Calculated properties

Al₂FeLa₆ (#189) by DFT (r2SCAN) -> Vzz(Fe) -6.23 ×10²¹ V/m², asymmetry parameter η of the Fe EFG tensor 0.10, Vzz(Al) 0.36 ×10²¹ V/m², asymmetry parameter η of the Al EFG tensor 0.08, absolute value of eQV_zz/h at the aluminum nucleus 1.28 MHz, maximum aluminum nuclear quadrupole resonance (NQR) frequency 0.384 MHz
TlRaVS4 (P21/m) by r2SCAN+rVV10 -> Vzz(Tl) 1.57 ×10²¹ V/m², asymmetry parameter η of the Tl EFG tensor 0.67, Vzz(Ra) -12.4 ×10²¹ V/m², asymmetry parameter η of the Ra EFG tensor 0.53, Vzz(V) -1.50 ×10²¹ V/m², asymmetry parameter η of the V EFG tensor 0.20
GaMg₃Pt (#14) by DFT (r2SCAN) -> Vzz(Ga) -9.74 ×10²¹ V/m², asymmetry parameter η of the Ga EFG tensor 0.16, absolute value of eQV_zz/h at the gallium nucleus 40.3 MHz, maximum gallium nuclear quadrupole resonance (NQR) frequency 20.2 MHz
LaRhSb (I41md) by r2SCAN+rVV10 -> Vzz(Sb) 3.35 ×10²¹ V/m², asymmetry parameter η of the Sb EFG tensor 0.77, absolute value of eQV_zz/h at the antimony nucleus 43.9 MHz, maximum antimony nuclear quadrupole resonance (NQR) frequency 12.1 MHz